gaseous Cu(acac)(NCMe)⁻, doublet, rearranged, anion of: (acetonitrile)(acetylacetonato)copper by ωB97X-D3(BJ) -> closest Cu-O distance 1.961 Å, distance between Cu and N 2.795 Å